{"compound": "amorphous SiO₂ with 4.1 OH/nm²", "system": "band of the Hf-O stretch of OH bonded to Hf (mixed with the motion of the slab's own bonds; the higher in wavenumber of 2 such; one mode per cell) at the reacting site before the step O-H* + O-Hf(OH)3* → (O)2Hf(OH)2* + H2O (earlier: HfCl4 binds at O-H and loses Cl as HCl, then H2O replaces the grafted group's Cl with OH, releasing HCl (three times)), A_cell = 1.5 nm²", "method": "rev-vdW-DF2", "remark": "not checked against measurements; one small patch, and a learned potential made the glass; less sure, as it couples to atoms that were held", "infrared intensity (per cell, field normal to the surface) [km/mol]": 210}
{"compound": "Si(100)-2×1 saturated with one NH₂ and one H per dimer (NH₂ groups aligned on one side of the row)", "system": "band of the antisymmetric deformation of CH3 bonded to N (mixed with the antisymmetric deformation of CH3 bonded to C; 6 modes per cell) at the reacting site after the step N-H* + Hf(NEtMe)4 → N-Hf(NEtMe)3* + HNEtMe, A_cell = 1.2 nm²", "method": "DFT-PBEsol", "remark": "not checked against measurements; the product may have lower forms; rough, from few k-points", "infrared intensity (per cell, summed over both in-plane directions) [km/mol]": 39}